Gd₂Ge₂O₇ in P1 by DFT (r2SCAN) => calculated Eg 4.1 eV